Calculated properties

Calculations on a neutral S vacancy in SnS₂ (space group Fd3̄m) (24-atom host supercell, S-rich regime) with PBE+D3(BJ) (remark: doubtful: it includes the strain energy of another functional's geometry) yield a defect formation energy of 1.74 eV. Calculations on the neutral Fe self-interstitial in C16 Zr₂Fe (24-atom host supercell, Fe-rich regime) with r²SCAN yield a defect formation energy of 1.07 eV.